Computed values

Crystal	Symmetry	Case	Theory	Remark	Result
MoAl5	P6_322, No. 182	r2SCAN-relaxed structure	HSE06 + Boltzmann transport with a constant mean free path	the same calculation in r2SCAN missed its lab check	apparent Hall density at T = 295 K based on the magnitude of the average RH 2.59 ×10²² cm⁻³; Hall mobility at 295 K normalized to a 1 nm mean free path 0.926 cm²/(V s)
Rh	Fm-3m, No. 225	kink in the A-type step on the (111) surface, non-reconstructed (9 7 13) vicinal model, 6.7 Å between kinks, 8.9 Å terraces, Rh site with CN = 7 for r_cut = 3.20 Å	PBEsol	-	displacement Δz from the ideal bulk site along the outward normal of the vicinal surface -0.13 angstrom; average bond length change relative to bulk -2.2 %; centroid of the occupied d-projected DOS with respect to EF -2.36 eV